compound; space group; case; functional; remark; result
Y2PbTe4; C2/m; (001) surface, 20.4 Å film; DFT-r2SCAN; doubtful: it includes the strain energy of another functional's geometry; surface energy γ 0.72 J/m2
ordered RuGe₀.₅Si₀.₅; Fm3̄m; -; DFT-HSE06; -; electronic DOS in a window of about ±0.4 eV centered on the Fermi energy 0.124 states/eV per atom
SrPtTeO₆; P312; (112̄0) facet, 10.5 Å slab; HISS; -; ionisation energy 7.55 eV
PdPtNi2Ge2; P4mm; -; DFT-HSE06; -; electronic DOS in a window of about ±0.4 eV centered on the Fermi energy 0.149 states/eV per atom